Calculated properties

Formula & Space group & Case & Functional & Lattice constant a [Å] & Lattice constant c [Å] & Density [g/cm³] & Mean distance to the nearest neighbour [Å] & Shortest distance from Ti to its first shell of neighbours [Å] & Longest distance from Ti to its first shell of neighbours [Å] \\
\hline
BaSrTi2O6 (BST 50/50) & R3m & (0001)-plane biaxial strain: -3% & DFT-PBE & 5.488 & 14.14 & 5.629 & 2.051 & 1.882 & 1.884 \\